DFT results

crystal  symmetry  system  method  remark  result  expt.
hexagonal O$_{3}$Y$_{2}$  P-3m1, #164  -  RPBE  -  computed smallest direct gap 4.663 eV  O3Y2 (Ia-3): band gap = 5.6 eV (approximate value)
Ge2SbPTe5  P3m1  -  PET-MAD-S 1.6 (machine-learned potential)  doubtful: it includes the strain energy of another functional's geometry  ΔH$_{f}$ 0.0 eV/atom  -
Li2AgCl3  Immm  +2.4% biaxial strain in the (100) plane  DFT-PBEsol  -  lowest zone-centre optic mode frequency (negative when imaginary) 18.41 cm^-1; average high-frequency dielectric constant 3.694; n$_{∞}$ (orientational average) 1.922  -
lithium indium bromide LiInBr$_{2}$  P4/mmm, #123  -  PET-OMAD-S (machine-learned potential)  without LO-TO splitting  highest optical phonon frequency at Γ 307 cm^-1  -
rhenium germanide ReGe$_{2}$  C2/m, #12  -  DFT-PBEsol  -  ΔH$_{f}$ -0.1 eV/atom  ReGe2 (phase not stated): formation enthalpy = -8.37 kJ/mol (vapor-tension measurements)
BIn$_{3}$N$_{6}$Y$_{2}$  Cm, #8  -  HSE06@PBE  -  computed electronic band gap 1.2 eV  -
cadmium sodium oxide CdNaO$_{2}$  P4/mmm, #123  -  DFT-PBE  -  DOS near E$_{F}$ (about ±0.2 eV) 1.139 states/eV per atom; ⟨v$_{F}$⟩ 1.712 10⁵ m/s  -
Ge2SiC  P-6m2  at 4 GPa  rev-vdW-DF2  -  average volume per atom 16 Å^3/atom  -